Simulation summary

Q: What does r²SCAN+U give for RhFe₂Sr₃O₉ in P4/mmm?
A: The heat of formation is -2.13 eV atom⁻¹.